formula; space group; method; result
VO(H2PO2)2·H2O; #15; r2SCAN+U+rVV10; "electric field gradient Vzz at V 1.65 ×10²¹ V/m²; V quadrupolar asymmetry parameter ηQ 0.52; absolute value of the nuclear quadrupole coupling constant of vanadium 2.08 MHz; highest zero-field quadrupole resonance frequency of the V nuclei 0.433 MHz; electric field gradient Vzz at P -2.93 ×10²¹ V/m²; P quadrupolar asymmetry parameter ηQ 0.52"
CsCrAs2O7; #14; r2SCAN+U; "electric field gradient Vzz at Cs -7.79 ×10²¹ V/m²; Cs quadrupolar asymmetry parameter ηQ 0.71; absolute value of the nuclear quadrupole coupling constant of cesium 0.646 MHz; highest zero-field quadrupole resonance frequency of the Cs nuclei 0.131 MHz; electric field gradient Vzz at Cr -0.70 ×10²¹ V/m²; Cr quadrupolar asymmetry parameter ηQ 0.57"